Q: What does vdW-DF-cx give for Re substituting for In (site 1 of 2) in ε-InSe (P-6m2) (25% Re) (remark: doubtful)?
A: The net spin magnetisation per cell is 0.246 Bohr magnetons and the largest local magnetic moment (spin contribution) is 0.218 Bohr magnetons.

Task: estimate the HISS result for a (11-20) surface slab of YTlGeBr6 (around 14 Å in thickness, indices relative to the ordered structure's axes, outermost Br exchanged for Cl).
Answer: theoretical energy gap 4.47 eV

Q: What does PET-OMat-S (machine-learned potential) give for tetragonal La3Zn2Al (P4/mmm)?
A: The C44 is 34.60 GPa, the Poisson's ratio from the Hill-averaged bulk and shear moduli is 0.282, the longitudinal acoustic velocity (polycrystalline average) is 3.595 km/s, the isotropic aggregate VS is 1.980 km/s and the Debye temperature derived from elastic moduli is 219.3 K.

Task: estimate the DFT-LDA result for a (110) surface slab of MgSc3In2 (thickness ≈ 8 Å, Al substituted for the outermost In).
Answer: WF 3.98 eV

Q: What does hybrid DFT (HSE06) give for monoclinic Sr2Ag2ZrSe3S2 (C2/m)?
A: The volume is 24.4 Å3/atom.

Q: What does BEEF-vdW give for Sn substituting for In in InGa2N3 (Pmn21) (1 in 4)?
A: The substitutional energy is 0.71 eV.

Q: What does DFT (PBEsol) give for the (100) surface of Pd7BiTe2 (I4/mmm) (4.3 Å film)?
A: The WF is 4.32 eV.

Task: estimate the DFT (r2SCAN) result for orthorhombic Bi3SbSeTe5 (Imm2).
Answer: N(E) within ~0.4 eV of EF 0.554 states/eV per atom

Q: What does MACE-MPA-0 (machine-learned potential) give for a neutral Ta-on-Ti antisite defect (site 4 of 4) in monoclinic Ti4TaRu3Cu2 (Cm) (30-atom cell, chemical potentials of the pure elements)?
A: The formation energy E_f is 0.72 eV.

Q: What does DFT (PBEsol) give for cubic YFeF6 (001) (Fm-3m) (12.3 Å slab)?
A: The ionisation energy is 7.05 eV.

Task: estimate the MACE-MPA-0 (machine-learned potential) result for Fe5Co4Pd (P4/m).
Answer: volume 12.1 Å3/atom

Task: estimate the WC result for hexagonal Cu3Sn (P6_3/mmc).
Answer: N(E) within ~0.4 eV of EF 0.269 states/eV per atom

Q: What does hybrid DFT (HSE06) give for InAl2P2Sb (Cm)?
A: The theoretical largest spacing between adjacent energy levels near the Fermi level is 1.741 eV and the theoretical occupied-unoccupied gap is 1.741 eV.

Q: What does DFT (PBEsol) give for monoclinic Zr2NiGe2 (010) (C2/m) (7.9 Å slab)?
A: The WF is 4.21 eV.

Q: What does HSE12s give for tetragonal V4Ru4Ir5 (101) (I4/m) (10.5 Å slab)?
A: The WF is 4.56 eV.

Q: What does hybrid DFT (HSE06) give for neutral O at an interstitial site in tetragonal ThP2S6 (P4_2/m) (36-atom cell, chemical potentials of the pure elements)?
A: The formation energy E_f is -2.25 eV.

Q: What does DFT (r2SCAN) give for an Al-for-Fe substitution in triclinic Cs4FeO3 (P-1) (substituted fraction x = 1/4)?
A: The largest local magnetic moment (spin contribution) is 3.280 Bohr magnetons.

Q: What does SCAN+rVV10 give for a neutral missing Mg atom (next to 1 In, 7 Mg and 5 Zn) in monoclinic Mg3ZnIn (C2/m) (30-atom cell, chemical potentials of the pure elements) (remark: doubtful: it includes the strain energy of another functional's geometry)?
A: The formation energy E_f is 0.80 eV.

Q: What does HISS give for TlSe-type InGaTe2 (100) (12.4 Å slab)?
A: The ionisation energy is 5.56 eV.

Task: estimate the optB88-vdW result for neutral H at an interstitial site in trigonal RuCoCu2Al6 (P3m1) (30-atom cell, chemical potentials of the pure elements) (remark: doubtful: it includes the strain energy of another functional's geometry).
Answer: formation energy E_f 0.20 eV

Q: What does PBEsol+DMFT give for L12 TaCo3?
A: The maximum dynamically screened moment of a d shell in the paramagnetic state is 0.217 Bohr magnetons and the highest instantaneous on-site magnetic moment of the d electrons is 1.439 Bohr magnetons.

Q: What does DFT (PBEsol) give for monoclinic Li2CaI4 (110) (C2/m) (4.3 Å slab)?
A: The ionisation energy is 6.35 eV.

Q: What does MACE-MPA-0 (machine-learned potential) give for a Co-for-Cu substitution in cubic LaNi4Cu (F-43m) (substituted fraction x = 1/4)?
A: The substitutional energy is 1.05 eV.

Q: What does DFT-LDA give for the (100) surface of YbRu2Ge2 (I4/mmm) (6.3 Å film) (remark: doubtful: it includes the strain energy of another functional's geometry)?
A: The surface energy is 2.06 J/m^2.